HSE06 predicts that the (110) surface of GaAlNP (space group Pmc21) (12.1 Å film) has an average nearest-neighbor distance of 1.988 Å, a distance between the top and bottom atomic planes of the slab of 10.96 Å and a shortest interatomic contact of 1.765 Å.
r2SCAN gives a (100) slab of RhNiP (space group No. 129) (slab thickness = 8.7 Å) an average nearest-neighbor distance of 2.245 Å, a distance between the top and bottom atomic planes of the slab of 6.986 Å and a shortest interatomic contact of 2.201 Å.
PBEsol predicts that Fe5CoPd2Pt2 (space group No. 25) has a density of states within about 0.4 eV of the Fermi energy of 0.886 states/eV per atom, a spin polarisation in the vicinity of the Fermi level of -42.33 %, a maximum site-projected spin moment of 2.926 Bohr magnetons and an energy of mixing ΔE_mix (reference states: Fe5CoPt4 and Fe5CoPd4, both in space group Pmmm) of -2.793 meV per atom.
PBEsol gives a (010) slab of Ti3S (space group No. 63) (slab thickness = 9.2 Å) a density of states within about 0.2 eV of the Fermi energy of 1.070 states/eV per atom.
r2SCAN predicts that HfCo2B2 (space group I4/mmm) has a lattice constant a of 3.437 Å, a cell parameter along the c axis of 8.468 Å, a crystallographic density D_x of 10.56 g/cm^3, an average nearest-neighbor distance of 2.136 Å and a shortest interatomic contact of 1.972 Å.
optB88-vdW predicts that Ni replacing Cu (Ni_Cu) in YCu4Al2 (space group No. 139) (1/16 substitution) (remark: doubtful: it includes the strain energy of another functional's geometry) has an energy of substitution of -0.37 eV.
PBEsol+D3 predicts that a neutral vacancy on the In sublattice (V_In) in indium(III) arsenide (space group No. 136) (supercell size: 32 atoms, chemical potential limit: In-rich) (remark: doubtful: it includes the strain energy of another functional's geometry) has a ΔE_f of 3.35 eV.
r2SCAN gives a slab model of the (100) surface of SrInN (thickness ≈ 10 Å, indices referred to the ordered cell, Ag substituted for the outermost In) a density of states within about 0.2 eV of the Fermi energy of 0.655 states/eV per atom.
HSEsol gives In4BiSb3O8 (space group R-3m) (remark: doubtful) a density of states within about 0.4 eV of the Fermi energy of 0.141 states/eV per atom.
HSE06 predicts that a neutral vacancy on the Au sublattice (V_Au) (next to 8 Au and 6 Mg) in Mg2Au4Sn (space group No. 12) (pure-element reservoirs, 42-atom supercell) (remark: doubtful: it includes the strain energy of another functional's geometry) has a ΔE_f of 0.67 eV.
SG4 gives Pt4MgGa5 (space group No. 8) (remark: doubtful: it includes the strain energy of another functional's geometry) an enthalpy of formation of -0.64 eV per atom.
r²SCAN+rVV10 predicts that neutral In on the Ir site (In_Ir) in Ir2Ni4In2C (space group No. 123) (cell size N_atoms = 36) (remark: doubtful: the average over energy may be far from the value at the Fermi level itself, and can even change the other way) has a density of states within about 0.4 eV of the Fermi energy of 0.453 states/eV per atom.
LDA predicts that Pt6CuAgZn (space group No. 42) (remark: doubtful: it includes the strain energy of another functional's geometry) has an enthalpy of formation of -0.10 eV per atom.
r2SCAN predicts that a neutral vacancy on the Pd sublattice (V_Pd) in Ba2Sr2Pd (space group No. 123) (pure-element reservoirs, 30-atom supercell) has a ΔE_f of 1.21 eV.
PBEsol gives Cd4OSe2S (space group Pc) a m_h* (harmonic average over directions) of 0.164 m₀ and an energy of mixing ΔE_mix (reference states: Cd4OS3 and Cd4OSe3, both in space group Pmn21) of -0.231 meV per atom.
r²SCAN+SOC predicts that TaAl (space group No. 194) (remark: doubtful: it includes the strain energy of another functional's geometry) has an enthalpy of formation of -0.24 eV per atom. In experiments on TaAl (phase not stated), the formation enthalpy is -19.2 kcal/mol (298 K).
r2SCAN gives a neutral vacancy on the Nb sublattice (V_Nb) in Nb6RuAu (space group No. 200) (pure-element reservoirs, 32-atom supercell) a ΔE_f of 3.04 eV.
PBEsol predicts that a neutral vacancy on the Pd sublattice (V_Pd) (5-fold site) in Pd5Sn7 (space group No. 107) (supercell size: 36 atoms, chemical potential limit: Sn-rich) has a ΔE_f of -0.01 eV.
PBEsol predicts that plutonium oxyfluoride (space group No. 129) has an atomic volume of 14.4 Å3/atom.
r2SCAN gives Zn substituting for In in Sc4InSe6 (space group P21/m) (1 in 4) a density of states within about 0.4 eV of the Fermi energy of 0.336 states/eV per atom.
r2SCAN predicts that neutral Au on the Pd site (Au_Pd) in Pd3AuP8 (space group No. 148) (cell size N_atoms = 24) has a mean outward NN displacement Δr around the defect of 0.052 Å and a maximum host-atom displacement Δr_max of 0.053 Å.
PBEsol predicts that L12 uranium trialuminide (remark: not the ground state) has a lattice constant a of 4.217 Å. Measurements on UAl3 (Pm-3m) find a = 4.287 Å (cubic).
r2SCAN gives Au replacing In (Au_In) in delafossite copper indium oxide (space group No. 166) (1/7 substitution) a lattice constant a of 3.320 Å, a cell parameter along the c axis of 17.37 Å, an avg. dopant–NN distance (6 neighbors) of 2.261 Å and a lattice volume change on a per-atom basis of 0.448 %.
r²SCAN+rVV10 predicts that MgNi2Cu3 (space group No. 166) has an atomic volume of 11.7 Å3/atom.